Simulation summary

GGA-PBEsol gives CsAlS2 (C2/c) a hole conductivity effective mass (directional harmonic mean) of 1.820 m_0. r2SCAN+D3(BJ) predicts that W2VS3Se3 (Cm) (under biaxial strain of +1.5% in the (100) plane) has an average volume per atom of 19.4 Å³/atom.